Computed values

Within r²SCAN+rVV10 with HSE06 band edges, I41md NbP(101) on Immm Sr2PdO3(101) (remark: this method failed a lab check: a barrier's change between two metals on one substrate) is found to have an electron barrier of 0.59 eV and a hole barrier of 1.44 eV.